First-principles data

## CsK2At3 (P-3m1), (11-20) surface, 10.4 Å film
HSE06 hybrid DFT results
E_vac − E_CBM: 1.98 eV

## Bi4SeTe5 (C2/m), (010) surface, 4.3 Å film
DFT (PBEsol) results
E_vac − E_CBM: 4.63 eV

## (100)-oriented LiCdPSe4 surface (I-4), 12.4 Å film
r²SCAN+D3(BJ) results
E_vac − E_CBM: 3.85 eV

## (100)-oriented Al3B2As5 surface (I-4m2), 3.7 Å film
DFT (PBEsol) results
E_vac − E_CBM: 3.88 eV

## (001)-oriented Sr3In2P4 surface (Pnnm), 8.6 Å film
r2SCAN meta-GGA results
E_vac − E_CBM: 3.02 eV

## (010)-oriented arsenopyrite-type FeAsSe surface, 11.6 Å film
HLE16 results
E_vac − E_CBM: 5.71 eV

## BaSn2Te3 (P-1), (010) surface, 20.9 Å film
DFT (PBEsol) results
E_vac − E_CBM: 4.64 eV

## (010)-oriented ScIn4N5 surface (Cm), 5.3 Å film
HISS results
E_vac − E_CBM: 3.63 eV

## RbVO3 (Pbcm), (010) surface, 17.0 Å film
HSE06 hybrid DFT results
E_vac − E_CBM: 2.89 eV

## MgGeO3, slab cut parallel to the (110) plane, about 8 Å thick
r²SCAN-L results
E_vac − E_CBM: 4.06 eV

## CaOBr, substitutional Se on the Br site in a sheet, 1 in 8
HSE06 hybrid DFT results
remark: doubtful
E_vac − E_CBM: 6.12 eV

## AlB2N3, O substituting for N in a sheet, 8.33% O
r²SCAN+D3(BJ)-ATM results
E_vac − E_CBM: 2.01 eV

## (11-20)-oriented FrKCl2 surface (R-3m), 11.7 Å film
DFT (PBEsol) results
E_vac − E_CBM: 1.52 eV

## (11-20)-oriented InB2P2As surface (P3m1), 5.2 Å film
SCAN+rVV10 results
E_vac − E_CBM: 4.51 eV

## CaMg2AsSb (P3m1), (11-20) surface, 11.2 Å film
r2SCAN meta-GGA results
E_vac − E_CBM: 3.12 eV

## (11-20)-oriented CdZn4SeTe4 surface (R3m), 8.6 Å film
DFT (PBEsol) results
E_vac − E_CBM: 3.65 eV

## MgWO4 (C2/c), ultrathin sheet, 1 layer
HSE06+D3 results
E_vac − E_CBM: 3.77 eV

## (11-20)-oriented Ga4AlP5 surface (R3m), 5.8 Å film
r2SCAN meta-GGA results
E_vac − E_CBM: 4.98 eV

## (010)-oriented Hg2Zn3S2Te3 surface (Imm2), 6.4 Å film
AM05 results
E_vac − E_CBM: 3.97 eV

## LiH2N, ultrathin sheet
v2-sregTM results
E_vac − E_CBM: 1.36 eV

## Mg2MnCl6, sheet
r2SCAN meta-GGA results
E_vac − E_CBM: 3.76 eV

## (010)-oriented PbSn2Te3 surface (Immm), 12.7 Å film
DFT (PBEsol) results
E_vac − E_CBM: 3.66 eV

## CuBiSeTe (R-3m), sheet, 1 layer
r²SCAN+rVV10 results
E_vac − E_CBM: 4.57 eV

## Pb2FeBiO6 (C2/m), (010) surface, 11.3 Å film
r2SCAN meta-GGA results
remark: not the ground state
E_vac − E_CBM: 4.81 eV

## (101)-oriented EuOBr surface (P4/nmm), 10.6 Å film
HSE06 hybrid DFT results
remark: doubtful
E_vac − E_CBM: 3.12 eV

## (010)-oriented YCuSTe surface (P21/c), 11.0 Å film
r²SCAN+rVV10 results
E_vac − E_CBM: 4.69 eV

## (110)-oriented BeZnS2 surface (I-42d), 7.2 Å film
DFT-LDA results
E_vac − E_CBM: 3.26 eV

## avogadrite (KBF4) (Pnma), (100) surface, 8.6 Å film
r²SCAN+rVV10 results
E_vac − E_CBM: 0.35 eV

## (010)-oriented Cs2Cd2OSe2 surface (C2/m), 10.8 Å film
HISS+SOC results
E_vac − E_CBM: 2.31 eV

## HfP2O6F2 (P-3m1), ultrathin sheet, 1 layer
HISS+SOC results
E_vac − E_CBM: 2.10 eV

## AuGaS2 (Cc), (010) surface, 8.4 Å film
HSE06 hybrid DFT results
E_vac − E_CBM: 3.68 eV

## (11-20)-oriented Y2NiAs2 surface (P63/mmc), 4.0 Å film
HSE06 hybrid DFT results
E_vac − E_CBM: 3.25 eV